Calculated properties

- AsGa2LiSe2 (I-4m2): HSE06 calculated bandgap energy 1.80 eV
- AlGaMnSeTe3 (P2): r2SCAN+rVV10 calculated bandgap energy 1.52 eV
- C2HfNb (R-3m): r²SCAN calculated bandgap energy 0.00 eV
- barium monoferrite (BaFe2O4) (R-3m): HSE06 calculated bandgap energy 3.27 eV